Calculated properties

LAK on r2SCAN geometries run on a-InZnO (In:Zn = 1:5), O atom (bonded to 1 In and 3 Zn; 2.67 Å from the defect) at an O vacancy holding one H (charge -1; as H on metal; the missing O was bonded to 1 In and 3 Zn; nearest metals Zn at 1.7 Å, Zn at 1.9 Å, In at 2.1 Å, Zn at 2.6 Å and Zn at 2.9 Å) (remark: such values missed their lab check; a learned potential made the glass; it may ionize in a larger cell; metals trap two of the electrons, and in HSE06 such forms are almost never as stable as charge +1) finished: NQCC C_Q for ¹⁷O = -2.94 MHz
LAK on r2SCAN geometries run on amorphous In-Ga-Zn oxide (In:Ga:Zn = 5:1:3), O atom (bonded to 2 In and 2 Zn; 3.26 Å from the defect) at an O vacancy holding one H (charge -1; as H on metal; the missing O was bonded to 4 In; nearest metals In at 1.8 Å, In at 1.9 Å, In at 2.1 Å, In at 2.8 Å and Ga at 3.7 Å) (remark: such values missed their lab check; a learned potential made the glass; it may ionize in a larger cell; metals trap two of the electrons, and in HSE06 such forms are almost never as stable as charge +1) finished: NQCC C_Q for ¹⁷O = 2.46 MHz
LAK on r2SCAN geometries run on In₂O₃ in the amorphous phase, O atom (of a hydroxyl; neighbours In at 2.10 Å (which has 5 O), In at 2.27 Å (6 O); H at 0.981 Å; 0.98 Å from the defect) at interstitial H (charge +1; as a hydroxyl; nearest metals In at 2.6 Å, In at 2.6 Å, In at 2.6 Å, In at 2.7 Å and In at 2.8 Å) (remark: such values missed their lab check; a learned potential made the glass) finished: NQCC C_Q for ¹⁷O = -5.69 MHz, EFG asymmetry parameter η = 0.38
r2SCAN run on amorphous In-Ga oxide (In:Ga = 1:1), O atom (bonded to 2 In and 2 Ga; 3.90 Å from the defect) at an O vacancy holding two H (charge +2; as one H on metal and a hydroxyl; the missing O was bonded to 2 In and 1 Ga; nearest metals Ga at 1.8 Å, In at 2.3 Å, In at 2.9 Å, In at 3.7 Å and Ga at 3.7 Å) (remark: such values missed their lab check; a learned potential made the glass) finished: NQCC C_Q for ¹⁷O = -2.71 MHz, EFG asymmetry parameter η = 0.64
r2SCAN run on amorphous multicomponent oxide with In, Ga and Zn cations in a mole ratio of 2:3:1, O atom (bonded to 3 In; 2.57 Å from the defect) at an O vacancy (charge +2; the missing O was bonded to 1 In and 2 Ga; nearest metals Ga at 1.9 Å, In at 2.0 Å, Ga at 2.2 Å, In at 2.9 Å and Ga at 3.6 Å) (remark: such values missed their lab check; a learned potential made the glass; includes a lasting rearrangement of the glass) finished: NQCC C_Q for ¹⁷O = 6.64 MHz, EFG asymmetry parameter η = 0.59
r2SCAN run on a-InGaZnO₄ (cooling rate 3 K/ps), O atom (bonded to 1 In and 2 Ga at 1.87 to 2.21 Å), defect-free, melt-quenched sample 6 (remark: such values missed their lab check; a learned potential made the glass) finished: NQCC C_Q for ¹⁷O = 2.87 MHz, EFG asymmetry parameter η = 0.38
r2SCAN run on amorphous Ga-Zn oxide (Ga:Zn = 1:2), O atom (neighbours Zn at 1.97 Å (which has 4 O), Ga at 1.99 Å (4 O), Zn at 2.02 Å (4 O), Zn at 2.03 Å (4 O); 3.78 Å from the defect) at an O vacancy with one H 4.0 Å away (charge -1; as H on metal; the missing O was bonded to 1 Ga and 2 Zn; the metals nearest to the vacant site are Zn at 1.4 Å, Zn at 1.7 Å, Ga at 2.1 Å, Ga at 3.1 Å and Zn at 3.2 Å) (remark: such values missed their lab check; a learned potential made the glass; metals trap two of the electrons, and in HSE06 such forms are almost never as stable as charge +1) finished: NQCC C_Q for ¹⁷O = 2.04 MHz, EFG asymmetry parameter η = 0.69
LAK on r2SCAN geometries run on a-InGaO (In:Ga = 2:1), O atom (of a hydroxyl; neighbours In at 2.09 Å (which has 5 O), In at 2.14 Å (6 O), In at 2.55 Å (6 O); H at 0.992 Å; 0.99 Å from the defect) at interstitial H (charge +1; as a hydroxyl; nearest metals In at 2.5 Å, In at 2.5 Å, In at 2.8 Å, In at 3.0 Å and In at 3.1 Å) (remark: such values missed their lab check; a learned potential made the glass; the sign means little, as η is near 1) finished: NQCC C_Q for ¹⁷O = -4.99 MHz, EFG asymmetry parameter η = 0.87
r2SCAN run on a-InGaO (In:Ga = 3:1), O atom (bonded to 4 In; 2.68 Å from the defect) at interstitial H (charge -1; as H on metal; nearest metals In at 1.8 Å, In at 2.1 Å, In at 2.3 Å, In at 2.8 Å and In at 3.5 Å) (remark: such values missed their lab check; a learned potential made the glass; usually not the lowest form at this charge) finished: NQCC C_Q for ¹⁷O = 0.63 MHz, EFG asymmetry parameter η = 0.62
r2SCAN run on amorphous multicomponent oxide with In, Ga and Zn cations in a mole ratio of 3:1:2, O atom (bonded to 2 In, 1 Ga and 1 Zn; 3.33 Å from the defect) at interstitial H (charge +1; as a hydroxyl; nearest metals Zn at 2.4 Å, In at 2.5 Å, Zn at 2.7 Å, In at 2.8 Å and Ga at 2.8 Å) (remark: such values missed their lab check; a learned potential made the glass; the sign means little, as η is near 1) finished: NQCC C_Q for ¹⁷O = -1.06 MHz, EFG asymmetry parameter η = 0.90
LAK on r2SCAN geometries run on amorphous multicomponent oxide with In, Ga and Zn cations in a mole ratio of 2:1:3, O atom (bonded to 2 In and 2 Zn; 3.18 Å from the defect) at an O vacancy holding one H (charge +1; as H on metal; the missing O was bonded to 3 In and 1 Zn; nearest metals In at 2.0 Å, In at 2.1 Å, Zn at 2.5 Å, In at 2.6 Å and Zn at 3.2 Å) (remark: such values missed their lab check; a learned potential made the glass) finished: NQCC C_Q for ¹⁷O = -3.16 MHz
LAK on r2SCAN geometries run on amorphous multicomponent oxide with In, Ga and Zn cations in a mole ratio of 1:1:4, O atom (bonded to 2 Ga and 2 Zn; to 2 Ga and 1 Zn without the defect; 2.80 Å from the defect) at an O vacancy with one H 3.8 Å away (charge -1; as H on metal; the missing O was bonded to 1 In, 1 Ga and 2 Zn; the metals nearest to the vacant site are Zn at 1.6 Å, In at 1.6 Å, Zn at 2.1 Å, Zn at 2.4 Å and Ga at 2.9 Å) (remark: such values missed their lab check; a learned potential made the glass; it may ionize in a larger cell; metals trap two of the electrons, and in HSE06 such forms are almost never as stable as charge +1) finished: NQCC C_Q for ¹⁷O = 3.20 MHz
HSE06 on r2SCAN geometries run on amorphous multicomponent oxide with In, Ga and Zn cations in a mole ratio of 1:4:1, O atom (bonded to 1 In, 1 Ga and 1 Zn at 1.79 to 2.09 Å), defect-free, melt-quenched sample 7 (remark: such values missed their lab check; a learned potential made the glass) finished: NQCC C_Q for ¹⁷O = -5.17 MHz
HSE06 on r2SCAN geometries run on amorphous In-Ga oxide (In:Ga = 1:5), O atom (bonded to 4 Ga at 1.92 to 2.10 Å), defect-free, quenched sample 7 (remark: such values missed their lab check; a learned potential made the glass) finished: NQCC C_Q for ¹⁷O = -2.98 MHz
r2SCAN run on amorphous multicomponent oxide with In, Ga and Zn cations in a mole ratio of 1:3:2, O atom (bonded to 1 In, 1 Ga and 1 Zn; 2.73 Å from the defect) at an O vacancy with one H 2.1 Å away (charge -1; as H on metal; the missing O was bonded to 1 In, 1 Ga and 1 Zn; the metals nearest to the vacant site are Zn at 1.5 Å, Ga at 1.6 Å, In at 2.4 Å, Ga at 3.1 Å and Zn at 3.3 Å) (remark: such values missed their lab check; a learned potential made the glass; the structure isn't a minimum in HSE06; metals trap two of the electrons, and in HSE06 such forms are almost never as stable as charge +1) finished: NQCC C_Q for ¹⁷O = 4.00 MHz, EFG asymmetry parameter η = 0.68
HSE06 on r2SCAN geometries run on amorphous In-Ga-Zn oxide (In:Ga:Zn = 1:1:2), O atom (bonded to 3 In and 1 Zn; 3.98 Å from the defect) at interstitial H (charge +1; as a hydroxyl; nearest metals Zn at 2.4 Å, Zn at 2.6 Å, Zn at 2.8 Å, Ga at 2.9 Å and In at 3.0 Å) (remark: such values missed their lab check; a learned potential made the glass; includes a lasting rearrangement of the glass) finished: NQCC C_Q for ¹⁷O = 1.84 MHz
HSE06 on r2SCAN geometries run on amorphous In-Ga oxide (In:Ga = 1:2), O atom (bonded to 1 In and 2 Ga; 3.92 Å from the defect) at interstitial H (charge +1; as a hydroxyl; nearest metals Ga at 2.4 Å, In at 2.8 Å, Ga at 2.8 Å, In at 3.0 Å and Ga at 3.1 Å) (remark: such values missed their lab check; a learned potential made the glass) finished: NQCC C_Q for ¹⁷O = 4.86 MHz
HSE06 on r2SCAN geometries run on a-InZnO (In:Zn = 2:1), O atom (bonded to 2 In and 2 Zn; 3.70 Å from the defect) at an O vacancy holding one H (charge -1; as H on metal; the missing O was bonded to 3 In; nearest metals In at 1.7 Å, In at 2.3 Å, In at 2.5 Å, In at 3.0 Å and In at 3.0 Å) (remark: such values missed their lab check; a learned potential made the glass; the structure isn't a minimum in HSE06; it may ionize in a larger cell; metals trap two of the electrons, and in HSE06 such forms are almost never as stable as charge +1) finished: NQCC C_Q for ¹⁷O = 2.23 MHz
HSE06 on r2SCAN geometries run on a-InZnO (In:Zn = 5:1), O atom (bonded to 2 In and 2 Zn; 2.52 Å from the defect) at an O vacancy with one H 3.4 Å away (charge -1; as H on metal; the missing O was bonded to 3 In and 1 Zn; the metals nearest to the vacant site are In at 1.7 Å, In at 2.0 Å, In at 2.4 Å, In at 2.5 Å and Zn at 3.7 Å) (remark: such values missed their lab check; a learned potential made the glass; the structure isn't a minimum in HSE06; it may ionize in a larger cell; metals trap two of the electrons, and in HSE06 such forms are almost never as stable as charge +1) finished: NQCC C_Q for ¹⁷O = -4.30 MHz
r2SCAN run on amorphous In-Zn oxide (In:Zn = 1:2), O atom (bonded to 2 In and 2 Zn; 3.03 Å from the defect) at an O vacancy (charge +2; the missing O was bonded to 2 In and 2 Zn; nearest metals In at 2.4 Å, Zn at 2.5 Å, Zn at 2.7 Å, In at 2.8 Å and Zn at 2.9 Å) (remark: such values missed their lab check; a learned potential made the glass; includes a lasting rearrangement of the glass) finished: NQCC C_Q for ¹⁷O = -2.64 MHz, EFG asymmetry parameter η = 0.65
r2SCAN run on amorphous In-Ga-Zn oxide (In:Ga:Zn = 2:1:2), O atom (bonded to 1 In and 3 Zn at 1.95 to 2.10 Å), defect-free, quenched sample 5 (remark: such values missed their lab check; a learned potential made the glass) finished: NQCC C_Q for ¹⁷O = 2.02 MHz, EFG asymmetry parameter η = 0.44
HSE06 on r2SCAN geometries run on amorphous multicomponent oxide with In, Ga and Zn cations in a mole ratio of 4:1:1, O atom (bonded to 3 In and 1 Zn at 2.02 to 2.47 Å), defect-free, melt-quenched sample 6 (remark: such values missed their lab check; a learned potential made the glass) finished: NQCC C_Q for ¹⁷O = 2.53 MHz
HSE06 on r2SCAN geometries run on amorphous Ga-Zn oxide (Ga:Zn = 5:1), O atom (bonded to 2 Ga and 1 Zn; 3.70 Å from the defect) at an O vacancy holding two H (charge +2; as one H on metal and a hydroxyl; the missing O was bonded to 3 Ga; nearest metals Ga at 1.6 Å, Ga at 2.6 Å, Ga at 3.0 Å, Ga at 3.3 Å and Ga at 3.3 Å) (remark: such values missed their lab check; a learned potential made the glass) finished: NQCC C_Q for ¹⁷O = 5.37 MHz
HSE06 on r2SCAN geometries run on amorphous multicomponent oxide with In, Ga and Zn cations in a mole ratio of 3:1:1, O atom (bonded to 2 In and 2 Ga; 3.63 Å from the defect) at interstitial H (charge -1; as H on metal; nearest metals In at 1.8 Å, In at 2.0 Å, Ga at 3.2 Å, Zn at 3.3 Å and Ga at 3.5 Å) (remark: such values missed their lab check; a learned potential made the glass; usually not the lowest form at this charge) finished: NQCC C_Q for ¹⁷O = 1.64 MHz
LAK on r2SCAN geometries run on amorphous In-Ga-Zn oxide (In:Ga:Zn = 3:2:1), O atom (bonded to 2 In and 1 Ga; to 2 In and 2 Ga without the defect; 2.90 Å from the defect) at interstitial H (charge -1; as a hydroxyl; nearest metals Zn at 2.2 Å, Zn at 2.4 Å, Zn at 2.5 Å, In at 3.0 Å and In at 3.1 Å) (remark: such values missed their lab check; a learned potential made the glass; the structure isn't a minimum in HSE06; it may ionize in a larger cell; metals trap two of the electrons, and in HSE06 such forms are almost never as stable as charge +1) finished: NQCC C_Q for ¹⁷O = 4.20 MHz
r2SCAN run on amorphous multicomponent oxide with In, Ga and Zn cations in a mole ratio of 5:1:6, O atom (bonded to 3 In; 3.60 Å from the defect) at an O vacancy (charge 0; the missing O was bonded to 2 In and 2 Zn; nearest metals In at 1.8 Å, In at 1.9 Å, Zn at 2.0 Å, Zn at 2.6 Å and Ga at 3.7 Å) (remark: such values missed their lab check; a learned potential made the glass) finished: NQCC C_Q for ¹⁷O = 4.35 MHz, EFG asymmetry parameter η = 0.27
r2SCAN run on amorphous multicomponent oxide with In, Ga and Zn cations in a mole ratio of 1:3:6, O atom (bonded to 2 Ga and 1 Zn; 3.02 Å from the defect) at an O vacancy holding one H (charge +1; as H on metal; the missing O was bonded to 4 Zn; nearest metals Zn at 2.0 Å, Zn at 2.0 Å, Zn at 2.9 Å, Zn at 2.9 Å and Zn at 3.3 Å) (remark: such values missed their lab check; a learned potential made the glass; the sign means little, as η is near 1) finished: NQCC C_Q for ¹⁷O = 5.11 MHz, EFG asymmetry parameter η = 0.97
HSE06 on r2SCAN geometries run on a-GaZnO (Ga:Zn = 1:5), O atom (bonded to 4 Zn at 1.92 to 2.07 Å), defect-free, melt-quenched sample 3 (remark: such values missed their lab check; a learned potential made the glass) finished: NQCC C_Q for ¹⁷O = 3.53 MHz
r2SCAN run on Ga₂O₃ in the amorphous phase, O atom (bonded to 3 Ga; 2.98 Å from the defect) at an O vacancy (charge +2; the missing O was bonded to 3 Ga; nearest metals Ga at 1.6 Å, Ga at 2.5 Å, Ga at 2.7 Å, Ga at 3.2 Å and Ga at 3.3 Å) (remark: such values missed their lab check; a learned potential made the glass) finished: NQCC C_Q for ¹⁷O = 4.87 MHz, EFG asymmetry parameter η = 0.07
LAK on r2SCAN geometries run on a-GaZnO (Ga:Zn = 1:1), O atom (bonded to 2 Ga and 1 Zn; 2.48 Å from the defect) at interstitial H (charge -1; as H on metal; nearest metals Ga at 1.5 Å, Zn at 2.1 Å, Ga at 2.7 Å, Zn at 2.9 Å and Ga at 3.1 Å) (remark: such values missed their lab check; a learned potential made the glass; usually not the lowest form at this charge; includes a lasting rearrangement of the glass) finished: NQCC C_Q for ¹⁷O = 4.87 MHz
r2SCAN run on amorphous multicomponent oxide with In, Ga and Zn cations in a mole ratio of 1:2:1, O atom (bonded to 2 Ga and 1 Zn; 3.09 Å from the defect) at interstitial H (charge -1; as a hydroxyl; nearest metals Ga at 2.5 Å, Ga at 2.5 Å, Ga at 2.8 Å, In at 2.8 Å and In at 3.0 Å) (remark: such values missed their lab check; a learned potential made the glass; it may ionize in a larger cell; metals trap two of the electrons, and in HSE06 such forms are almost never as stable as charge +1; includes a lasting rearrangement of the glass; the sign means little, as η is near 1) finished: NQCC C_Q for ¹⁷O = -4.46 MHz, EFG asymmetry parameter η = 0.92
HSE06 on r2SCAN geometries run on a-InZnO (In:Zn = 1:3), O atom (bonded to 1 In and 3 Zn; 2.73 Å from the defect) at interstitial H (charge +1; as a hydroxyl; nearest metals Zn at 2.4 Å, Zn at 2.4 Å, Zn at 2.6 Å, In at 2.6 Å and In at 2.9 Å) (remark: such values missed their lab check; a learned potential made the glass) finished: NQCC C_Q for ¹⁷O = 1.24 MHz